Calculated properties

GaN (gallium(III) nitride), F interstitial, M_tot = 0 μ_B at q = +1, M_tot = 1 μ_B at q = 0 by HISS (remark: one charge is never the lowest (negative U)) → mass-weighted displacement ΔQ between the charge states (+1/0) 7.69 amu^½ Å, largest displacement of an atom between the charge states (+1/0) 1.58 Å
diamond cubic Si (Fd-3m), S on Si's site next to interstitial H, net spin 0 μB at charge +1 and 1 μB at charge 0 by DD-r2SCAN (remark: depends on the cell's size) → mass-weighted displacement ΔQ between the charge states (+1/0) 0.60 amu^½ Å, largest displacement of an atom between the charge states (+1/0) 0.03 Å
β-silicon nitride, Sb substituting for Si, total spin moment of 1 μB in the 0 charge state and 0 μB in the -1 charge state, with a metastable structure in the 0 charge state by HISS (remark: it has rearranged away from the named sites; one charge is never the lowest (negative U)) → mass-weighted displacement ΔQ between the charge states (0/-1) 1.11 amu^½ Å, largest displacement of an atom between the charge states (0/-1) 0.11 Å
zinc-blende Si0.5Ge0.5, Ga substituting for Si neighboring a vacant Si site, ordered compound, not a random alloy, M_tot(q = -2) = 1 μB, M_tot(q = -3) = 0 μB by r²SCAN (remark: the same atoms are lower as another defect; the pair isn't bound at some charges; one charge would lose its carrier to a band) → mass-weighted displacement ΔQ between the charge states (-2/-3) 2.20 amu^½ Å, largest displacement of an atom between the charge states (-2/-3) 0.12 Å